First-principles data

r2SCAN on HSE06 geometries predicts that an O–Li defect pair (O_N–Li_Ga) in GaN (charge +1, spin 1, about C1 symmetry, nucleus: Ga with 4 N at 1.93 to 1.95 Å, 1.95 Å from the atom with the most spin, the 2nd highest in isotropic coupling's size of 3 such) (remark: the isotropic part lacks core polarization; in a test radical the isotropic part was over 25% off the all-electron value) has an A_iso(⁶⁹Ga) of -49.9 MHz and an axial hyperfine coupling constant b of ⁶⁹Ga (with A∥ = a + 2b) of 0.86 MHz.
PBEsol on HSE06 geometries gives a N–Li defect pair (N_O–Li_Ga) in beta-Ga2O3 in C2/m (charge +2, spin 1/2, on the Ga site with 4 O at a mean 1.84 Å and the O site with 3 Ga at a mean 1.87 Å, about C1 symmetry, nucleus: Ga with 3 O at 1.80 to 1.86 Å and 1 N at 2.06 Å, 2.06 Å from the atom with the most spin) (remark: the isotropic part lacks core polarization) an A_iso(⁶⁹Ga) of 26.0 MHz and an axial hyperfine coupling constant b of ⁶⁹Ga (with A∥ = a + 2b) of 8.15 MHz.